1. β-Si3N4(0001) with 6.0 NH2 and 6.0 NH per nm², etch step (*N)2TiF2 + H2O(g) → (*N)TiF2(OH) + *NH (H2O breaking the Ti-N back bond; once the site has reacted with 1 HF; Ti in place of the reacting Si atom; the site also has a dative bond to *NH2), 1.50 nm² cell: r2SCAN+rVV10 (remark: charges from the smooth valence density) q_Bader(reacting Ti) at the TS 2.30 e, q_Bader(reacting N) at the TS -2.07 e, q_Bader(reacting O) at the TS -1.26 e, q_Bader(reacting H) at the TS 0.55 e
2. amorphous In3GaZn2O8 with an amorphous HfO2 overlayer, O atom (bonded to 3 Hf at 2.04 to 2.15 Å; 4.3 Å into the amorphous HfO2 from the interface) in a stack: hybrid DFT (HSE06) (remark: one small model of the interface) q_IAO(O) in the ground state -0.78 e
3. N2* on Ni(111): rev-vdW-DF2 (remark: this method missed its lab check) energy of adsorption (negative = exothermic) -0.53 eV, formation energy (reference species: NH3(g), H2(g)) 1.15 eV
4. AlN(10-10) surface carrying 19.4 adsorbed fluorine atoms per nm², with no adsorbates beforehand, reaction HF(g) → F(surface) + 1/2 H2(g), 0.93 nm² cell: r2SCAN+rVV10 (remark: not checked against measurements; a rebuilt layer, which a real surface needn't reach) ΔE_r averaged over coverage from 0 to this value -1.13 eV
5. amorphous In-Ga-Zn oxide (In:Ga:Zn = 1:3:6), H atom (neighbours Zn at 1.70 Å (which has 3 O), Zn at 1.71 Å (3 O); nearest O at 2.73 and 2.79 Å) at an O vacancy holding one H (charge 0; as H on metal; the missing O was bonded to 4 Zn; nearest metals Zn at 2.0 Å, Zn at 2.0 Å, Zn at 2.0 Å, Zn at 2.2 Å and Zn at 3.2 Å): LAK on r2SCAN geometries (remark: not checked against measurements; a learned potential made the glass; it may ionize in a larger cell; this form is never the stable one in HSE06) one-third of the trace of the ¹H hyperfine tensor 107 MHz, smallest-magnitude eigenvalue of the ¹H hyperfine matrix 103 MHz, second-strongest principal hyperfine coupling to the hydrogen-1 nucleus 105 MHz, ¹H A-tensor principal value (largest by absolute value) 112 MHz
6. cubic ZnSe (F-43m), antiphase domain boundary on (110), after sliding sideways from the ideal structure, under 2% compressive biaxial strain in the plane, repeated every 30 Å: HSE06 on r2SCAN geometries (remark: not checked against measurements) calculated decrease in band gap 1.187 eV, ΔE_VBM (E_VBM minus that of the perfect crystal) 0.665 eV, conduction band minimum relative to that of the pristine bulk -0.522 eV, calculated band gap of the perfect crystal 2.420 eV
7. amorphous SiO2 after drying, with exposed, strained Si and a free OH coverage of 1.4 per nm², reaction [C4H9S]* + Hf(NMe2)4 → NMe2* + [C4H9S]Hf(NMe2)3 (Hf(NMe2)4 = tetrakis(dimethylamido)hafnium) at a full inhibitor layer of butanethiol (bound by BuSH → C4H9S* + H*; 0.7 per nm²), 1.45 nm² cell: r2SCAN+rVV10 (remark: not checked against measurements; one patch of a glass that a learned potential made; the slab has a lower form) energy of the adsorbed products relative to the separated reactants -1.10 eV
8. amorphous indium gallium zinc oxide with an atomic ratio of In:Ga:Zn = 2:1:1, Zn atom (neighbours O at 1.91, 2.02, 2.02 and 2.08 Å; nearest metal In at 3.10 Å; 2.41 Å from the defect) at interstitial H (charge +1; as a hydroxyl; nearest metals Zn at 2.4 Å, In at 2.6 Å, Zn at 2.6 Å, Ga at 2.7 Å and In at 2.8 Å): LAK on r2SCAN geometries (remark: such values missed their lab check; a learned potential made the glass; includes a lasting rearrangement of the glass) ⁶⁷Zn quadrupolar coupling constant C_Q 22.1 MHz, asymmetry parameter η of the electric field gradient tensor 0.54
9. near-interfacial V_O in an amorphous SiO2/InGaZnO4 bilayer, both layers amorphous, 1.6 Å into the amorphous SiO2 from interface 1, at a site bonded to 2 Si + 1 Zn, Fermi level at the VBM of amorphous InGaZnO4, against O2 molecules: hybrid DFT (HSE06) (remark: one site in one model; a nearby site is lower; a lower state of another sort isn't counted; not checked against measurements) E_form(q = +1) 4.36 eV
10. gas-phase dissociation InCl3(py)⁺ → InCl3⁺ + pyridine, py: pyridine: ωB97M-V//ωB97X-D3(BJ) (remark: not checked against measurements) energy change on dissociation at 0 K 2.72 eV
11. Ce-doped polar orthorhombic Hf0.5Zr0.5O2 (Pca2₁) with Ce on 6.25% of cation sites, (111) film at +3% biaxial strain, one quasi-random Hf15Zr15Ce2O64 cell, lowest unconstrained path found for polarization reversal in 32 formula units: r2SCAN+rVV10 (remark: not checked against measurements) ferroelectric switching barrier 8.1 meV per formula unit
12. bare Co(0001), bis(cyclopentadienyl)cobalt adsorbed, 0.84 nm² cell: transition-state theory on rev-vdW-DF2//r2SCAN+rVV10 (remark: this method missed its lab check on desorption; crowded by its periodic images; the adsorbed molecule has a nearly broken bond) k_B T² d ln k_des/dT for molecular desorption at 250 °C 1.45 eV, 150 °C rate constant for desorption as the intact molecule, as log10(k/s⁻¹) 0.9, 250 °C rate constant for desorption as the intact molecule, as log10(k/s⁻¹) 4.2, 350 °C rate constant for desorption as the intact molecule, as log10(k/s⁻¹) 6.4, 450 °C rate constant for desorption as the intact molecule, as log10(k/s⁻¹) 8.0